First-principles data

Compound & Symmetry & System & Functional & Remark & Result \\
\hline
LaIr2Al3 & Cmcm & (110) surface, 12.3 Å film & HSE & - & calculated energy gap 0.0 eV \\
BeCdGe2As4 & I-4 & - & PET-MAD-S 1.6 (machine-learned potential) & - & bulk modulus K 65 GPa \\
intermetallic Hf6VZn5 & Cmmm, #65 & (010) facet, 6.9 Å film & r²SCAN & doubtful & E_vac − E_F 4.2 eV \\
1T-NbS2 & - & Ta_Nb, 1 in 9 & GGA-PBEsol & - & average DOS within approximately ±0.4 eV of the Fermi level 0.499 states/eV per atom \\